Simulation summary

Crystal, Symmetry, System, Method, Remark, Result
Cu3Ge, Pm-3m, -, GGA-PBE, -, "near-Fermi-level density of states (DOS, window half-width ≈ 0.2 eV) 0.327 states/eV per atom; mean Fermi velocity ⟨vF⟩ 9.647 10⁵ m/s; Voigt–Reuss–Hill shear modulus 40.24 GPa; E_Hill 108.9 GPa; single-crystal elastic constant C11 164.9 GPa; single-crystal elastic constant C12 103.3 GPa"
orthorhombic Pt4SiGe5, Imm2, with the lattice vectors of Sn4SiGe5, r2SCAN meta-GGA, "doubtful: a control may not isolate what it is meant to, or may not be quite as described", "near-Fermi-level density of states (DOS, window half-width ≈ 0.2 eV) 0.543 states/eV per atom"